Calculations on CsRbNaSb in F-43m with HSE06 hybrid DFT yield a calculated energy gap of 1.5 eV.
Calculations on MgSn2Cl6 (magnesium tin chloride) in R3, #146 with HSE06 hybrid DFT yield a calculated energy gap of 4.6 eV.
With r2SCAN+D4, we obtain for AsN3S20Cl4 in P1, #1 a calculated energy gap of 1.5 eV.
Calculations on Ca2BN2Br in R-3m, #166 with HSE06 hybrid DFT yield a calculated energy gap of 4.2 eV.